Mg3Hf2Ru (#123) | HSE (remark: doubtful: it includes the strain energy of another functional's geometry) | formation energy -0.19 eV per atom